At the r2SCAN+rVV10//rev-vdW-DF2 level, Ta(NH3)Br4* dissociation to Ta(NH2)Br4* + H* over ε-TaN(10-11) with N termination (remark: the same calculation in rev-vdW-DF2 missed its lab check; a reactant or product has no intact minimum) shows an activation barrier from the adsorbed reactant of 1.29 eV.
According to r2SCAN ΔSCF, an O atom (neighbours Zn at 1.94 Å (which has 4 O), In at 2.09 Å (6 O), In at 2.11 Å (5 O); 2.63 Å from the defect) at interstitial H (charge -1; as H on metal; nearest metals In at 1.8 Å, In at 2.1 Å, Zn at 2.2 Å, Zn at 2.8 Å and Ga at 3.0 Å) in amorphous multicomponent oxide with In, Ga and Zn cations in a mole ratio of 4:1:1 (remark: not checked against measurements; a learned potential made the glass; the structure isn't a minimum in HSE06; usually not the lowest form at this charge; without the cell's charged background, about 0.2 eV higher per unit of positive charge) has a core-level O 1s binding-energy shift (relative to its element's mean in the defect-free film) of -0.76 eV.
According to DFT (r2SCAN), the 24 Ga atoms in gallium zinc oxide (amorphous, 1 Ga per 2 Zn) (quenched structure 1, no defects) (remark: such values missed their lab check; a learned potential made the glass) has a mean size of the quadrupole coupling C_Q of ⁷¹Ga (over all) of 14.7 MHz, a mean size of the quadrupole coupling C_Q of ⁷¹Ga (over the 21 bonded to 4 O) of 14.7 MHz and a mean size of the quadrupole coupling C_Q of ⁷¹Ga (over the 3 bonded to 5 O) of 14.9 MHz.
At the transition-state theory on rev-vdW-DF2//r2SCAN+rVV10 level, the reaction Mo(MeCp)(CO)2(NO) → Mo(MeCp)(CO)(NO)* + CO* (Mo(MeCp)(CO)2(NO) = dicarbonyl(methylcyclopentadienyl)(nitrosyl)molybdenum) on clean W(110) surface (1.13 nm² slab cell, gas phase at 10 Pa) (remark: this method missed its lab check on sticking probabilities; the adsorbed molecule has a nearly broken bond; with estimated vibrations) shows a log10 of the rate constant of the reaction from the adsorbed state in s⁻¹ (250 °C) of 8.0.
At the scalar-relativistic r2SCAN level, an isolated pair of neutral Pd and Cd atoms (lowest electronic state found, positive if the Cd end is positive) shows a dipole moment (1.4 Å apart) of -0.27 D, a dipole moment (1.5 Å apart) of -0.38 D, a dipole moment (1.6 Å apart) of -0.27 D, a dipole moment (1.8 Å apart) of 0.02 D, a dipole moment (2 Å apart) of 0.17 D and a dipole moment (2.2 Å apart) of 0.24 D.
At the hybrid DFT (HSE06) level, Li2Pd intermetallic (P6/mmm) (remark: not checked against measurements; the lattice has imaginary phonons at 295 K in one or more functionals) shows a Fermi surface area summed over both spins of 24.2 Å⁻², a mean Fermi velocity of 10.8 ×10⁵ m/s and a density of states at the Fermi level of 0.200 states/(eV atom).
At the DFT (LDA) level, the perovskite modification of SrHfO3 (coherently strained (111) film, biaxial ε∥ = -2%, P21/c symmetry, referred to pseudocubic axes with c ≥ b ≥ a) (remark: the same calculation in PBEsol on the r2SCAN+rVV10 structure missed its lab check) shows an optical permittivity along a of 4.45, an optical permittivity along b of 4.48 and an optical permittivity along c of 4.48.
At the DFT-PBEsol level, wz-Al0.75Sc0.25N with a cation-site Y concentration of 16.7% ((0001)-oriented film at -1% biaxial strain, single Al28Sc12Y8N48 special quasirandom structure) (remark: not checked against measurements) shows a longitudinal sound speed along c at open circuit of 7.84 km/s.
According to r2SCAN-D4//ωB97X-D3(BJ), the gas-phase abstraction MoI4 + SiH3 → MoI3 + SiH3I (remark: the same calculation in ωB97M-V missed its lab check on transition metals' reaction enthalpies) has a reaction enthalpy at 298 K of -63.8 kJ/mol.
According to r2SCAN+rVV10, an adatom of Sn on free-standing monolayer SnO (remark: such values missed their lab check) has a transition level above valence band (0/-1) of 2.52 eV, a transition level below conduction band (0/-1) of 0.90 eV, a transition level relative to the vacuum level (0/-1) of -3.34 eV, a transition level above valence band (-1/-2) of 3.44 eV, a transition level below conduction band (-1/-2) of -0.02 eV and a transition level relative to the vacuum level (-1/-2) of -2.42 eV.
At the DFT (r2SCAN) level, interstitial C next to interstitial N in 4H-SiC (P63mc) (4H polytype, charge -1, C1 symmetry, local vibrational mode: the highest of 7, shared by the defect's N and C) shows an isotope shift of the harmonic wavenumber (¹⁵N in place of ¹⁴N at the defect's N) of -16.8 cm-1 and an isotope shift of the harmonic wavenumber (¹³C in place of ¹²C at the defect's C) of -11.3 cm-1.
According to r2SCAN on r2SCAN+rVV10 geometries, one CH4 molecule in porous organosilicate glass (SiCOH) with a CH3:Si ratio of 2:3 (Si27C18O45H54 model) (at one supercell's bottleneck, with a closest H–O contact of 2.29 Å and its centre 2.39 Å from the nearest atom of the empty host) (remark: not checked against measurements; the glass is a bond-switching model; a lower path may be missing; the top is approximate, as no saddle converged) has a barrier to permeation (highest point of the easiest path through the glass, relative to the free gas) of 0.04 eV and a barrier to diffusion (highest point of the easiest path through the glass, relative to the lowest site) of 0.11 eV.
At the DFT (r2SCAN) level, phosphorus segregated at the Rh(111)∥N-terminated wz-AlN(000-1) coincidence interface (areal solute density 1/0.75 nm⁻², commensurate 4:3 surface cells, θ = 30°, ε(AlN) = -0.1%, -0.1%) (remark: this method missed its lab check; an idealized interface, with no sites tried inside the AlN; includes a transfer of charge that parted faces wouldn't have) shows a Rice-Wang change in the work of separation per solute atom (negative if embrittling) (solute on the AlN fracture surface) of -0.88 eV and a change in the work of separation per area (solute on the AlN fracture surface) of -0.19 J/m².
According to rev-vdW-DF2, CH3NH(ads) on NiSi(111) with Ni/Si termination has a net Bader charge on the adsorbate of -0.69 e, a work function change on adsorption (one adsorbate per 1.16 nm²) of -0.46 eV and a highest harmonic wavenumber of the adsorbate of 3435 cm-1.
According to rev-vdW-DF2 on r2SCAN+rVV10 geometries, single Zn atom on freestanding h-BN monolayer with a 21.8° tilt grain boundary of pentagon-heptagon (5-7) pairs containing B-B bonds (remark: not checked against measurements) has a barrier to pass through the sheet from where it lands (from above) of 5.10 eV and a barrier to pass through the sheet from where it lands (from below) of 5.11 eV.
At the harmonic transition-state theory on rev-vdW-DF2 level, the reaction Al(C2H5)2* + TiCl4* → Al(C2H5)2Cl* + TiCl3* on Al-terminated Al3Ti(110) (remark: this method missed its lab check on barriers) shows a log10 of the forward rate constant in s⁻¹ (200 °C, per site at unit coverages) of 7.3, a log10 of the forward rate constant in s⁻¹ (300 °C, per site at unit coverages) of 8.2, a log10 of the forward rate constant in s⁻¹ (400 °C, per site at unit coverages) of 8.9 and a log10 of the backward rate constant in s⁻¹ (300 °C, per site at unit coverages) of 11.0.
According to transition-state theory on optB88-vdW//r2SCAN+rVV10 (no better than guessing on published processes), the initial uptake of (1-ethyl-1,4-cyclohexadiene)(ethylbenzene)ruthenium after the inhibitor 3-hexyne (100 Pa; a full layer wherever it stays) on clean TiN(100) slab versus an a-Si3N4 slab with mixed termination (4.3 NH2 + 4.3 NH per nm²) (precursor partial pressure 10 Pa) (remark: r2SCAN+rVV10 missed its lab check on sticking probabilities; first steps on ideal surfaces, not a film's selectivity; one patch of a glass that a learned potential made; the limits are for a further step that takes 1 s or no time; the slab has a lower form; this approach missed its lab check on selectivity; uptake on Si3N4 is rough; uptake on TiN(100) may be too low) has a lower limit of log10 of the uptake rate on TiN(100) over that on Si3N4 (150 °C) of -32.4, a lower limit of log10 of the uptake rate on TiN(100) over that on Si3N4 (250 °C) of -25.9, a lower limit of log10 of the uptake rate on TiN(100) over that on Si3N4 (350 °C) of -21.5, a upper limit of log10 of the uptake rate on TiN(100) over that on Si3N4 (150 °C) of -25.8, a upper limit of log10 of the uptake rate on TiN(100) over that on Si3N4 (250 °C) of -22.1 and a upper limit of log10 of the uptake rate on TiN(100) over that on Si3N4 (350 °C) of -19.4.
At the r2SCAN ΔSCF level, a Ga atom (neighbours O at 1.81, 1.81, 1.85 and 1.94 Å; nearest metal Zn at 3.02 Å; 2.34 Å from the defect) at interstitial H (charge +1; as a hydroxyl; nearest metals Ga at 2.3 Å, Zn at 2.6 Å, In at 2.6 Å, Zn at 3.1 Å and Zn at 3.4 Å) in low-density amorphous InGaZnO4 (5.24 g/cm³) (remark: not checked against measurements; a learned potential made the glass; without the cell's charged background, about 0.2 eV higher per unit of positive charge) shows a core-level Ga 2p binding-energy shift (relative to its element's mean in the defect-free film) of -0.01 eV.
According to RPBE//r2SCAN+rVV10, the reaction AsH3(g) → AsH2* + H* (dissociative adsorption; AsH2 goes to the Ga atom and H to the Si atom) at the two atoms of one dimer (bare Si and bare Ga) on clean Si(001)-(2×1) surface (2.36 nm² supercell) (remark: r2SCAN+rVV10 missed its lab check on barriers; a lower path may exist; the adsorbed state is at another site) has an activation barrier (from the adsorbed state) of 0.82 eV.
At the ωB97X-D3(BJ) level, gaseous Al(tBu)⁺ (doublet, cation of: (tert-butyl)aluminium) shows a zero-point energy of 3.253 eV.
At the DFT (r2SCAN) level, an O atom (bonded to 2 Ga and 1 Zn; 3.53 Å from the defect) at interstitial H (charge +1; as a hydroxyl; nearest metals Ga at 2.4 Å, Zn at 2.5 Å, Ga at 2.9 Å, In at 3.0 Å and In at 3.0 Å) in amorphous multicomponent oxide with In, Ga and Zn cations in a mole ratio of 1:3:2 (remark: not checked against measurements; a learned potential made the glass; without the cell's charged background, about 0.2 eV higher per unit of positive charge; with the core hole its sign may differ) shows an initial-state O 1s binding-energy shift (relative to its element's mean in the defect-free film) of -0.19 eV and an initial-state O 1s binding-energy shift (relative to the same atom without the defect) of 0.11 eV.
According to PBEsol + Landauer transport, the bcc Mo(110) / 4 atomic planes of W2N (fcc metal with ordered N in half of its octahedral holes)(001) / bcc Mo(110) junction (bottom-to-top order, 8:3:8 commensurate interface supercell (surface cells per layer), max. strain 2.6%, layer-to-layer twist of close-packed rows 8°, then 8°) (remark: the same calculation in r2SCAN missed its lab check on sharp joins of pure metals; an idealized interface; a layer is distorted or partly rebuilt; a lower structure may exist) has a specific resistance of 2.19 fΩ m², a mean electron reflection probability of 72.5 % and a Landauer conductance per area of 0.3313 ×10¹⁵ S/m².
At the rev-vdW-DF2 level, AlCpI2 adsorbed on Al/Rh-terminated RhAl(110) (remark: some starts fell apart, so it may be short-lived) shows a longest Al-I bond length within the adsorbate of 2.64 Å.
At the HSE06 ΔSCF on r2SCAN+rVV10 geometries level, an N atom (in C9H24HfN3; bonded to 2 C and Hf; one of 2 alike) of the adsorbed product of the step N-H* + Hf(NEtMe)4 → N-Hf(NEtMe)3* + HNEtMe on α-cristobalite-type SiO2(101) with a surface NH2 concentration of 4.9 × 10¹⁸ m⁻² (coverage 0.61 × 10¹⁴ cm⁻²) (remark: not checked against measurements; one of several forms of this termination; the surface is metastable, as it has a lower form; the product may have lower forms) shows a core-level N 1s binding-energy shift (relative to N bonded to 2 C and Hf in gaseous Hf(NEtMe)4) of -1.10 eV.
At the r2SCAN+rVV10 level, the reaction Ge-S + H2O → Ge-OH + H-S of one molecule with one Ge-S bond in non-crystalline GeS2 (before the reactant molecule is introduced, at a 2.23 Å bond chosen as representative, target Ge bound to 4 S, leaving-group S shared by 2 Ge with a bridging angle of 109°) (remark: a learned potential made the glass) shows a Bader charge of the attacked Ge of 1.39 e and a Bader charge of the leaving S of -0.69 e.
At the r2SCAN+rVV10 level, HexSH adsorbed on Ru(0001), with a full layer of H in fcc hollows (molecularly adsorbed at 0.99 per nm²) shows a net Bader charge on the adsorbate of -0.01 e and a work function change on adsorption of -0.42 eV.
At the rev-vdW-DF2 level, an ordered monolayer of the amine C8H19N (R-NH2 → RNH2*, R = octyl) on clean Cu2O(111) (remark: this kind of calculation missed its lab check; a non-stoichiometric surface may be more stable; at one density or more, not every molecule is bonded to the surface; at one density or more, includes a rearrangement of the surface) shows a packing density with the lowest energy per molecule (out of 3.23 and 4.84) of 3.23 molecules/nm².
At the r2SCAN+rVV10 level, Ni_Mo in free-standing monolayer 2H-MoS2 (remark: such values missed their lab check) shows a transition level above valence band (-1/-2) of 2.22 eV, a transition level below conduction band (-1/-2) of -0.45 eV and a transition level relative to the vacuum level (-1/-2) of -3.94 eV.
At the TASK on r2SCAN+rVV10 geometries level, the Al(111)/w-Al0.67Sc0.33N(0001)/Al(111) capacitor in short circuit (8 cation planes thick, ordered alloy with zigzag chains of the rarer cation, fcc Al strained to fit the film, abrupt single-domain model, with 1/3 N removed and 1/3 O added for each outermost cation at its top interface, polarized toward the top interface) (remark: the same calculation in HSE06 missed its lab check; an electrode reconstructed) shows an electron barrier (interface that the polarization points away from) of 1.24 eV, an electron barrier (interface that the polarization points toward) of 0.72 eV, a hole barrier (interface that the polarization points away from) of 2.63 eV and a hole barrier (interface that the polarization points toward) of 3.15 eV.
According to HISS, N on Si's site in diamond cubic Si (Fd-3m) (net spin 1 μB at charge 0 and 0 μB at charge -1) (remark: this method missed its lab check) has a transition level above valence band (0/-1) of 1.23 eV and a transition level below conduction band (0/-1) of 0.19 eV.
At the HSE06 ΔSCF level, a Ga atom (bonded to 4 O at 1.81 to 1.94 Å; 6.4 Å into the amorphous In3GaZn2O8 from the interface) in a stack of amorphous Al2O3 on amorphous In3GaZn2O8 (remark: atoms' shifts narrowly missed their lab check; one small model of the interface) shows a core-level Ga 2p binding-energy shift (relative to the mean line inside the amorphous In3GaZn2O8) of 0.15 eV.
According to r2SCAN + a Boltzmann size-effect model, Heusler Pd2ScAl (Fm-3m) ((001) top surface, current in that plane and perpendicular to [110], single crystal with fully diffuse surfaces) (remark: not checked against measurements; its bulk resistivity comes from a calculation that missed its lab check; the lattice has imaginary phonons at 295 K in one or more functionals) has a square-wire resistivity at 295 K (5 nm wide) of 44.0 μΩ cm, a square-wire resistivity at 295 K (10 nm wide) of 31.9 μΩ cm and a square-wire resistivity at 295 K (20 nm wide) of 26.1 μΩ cm.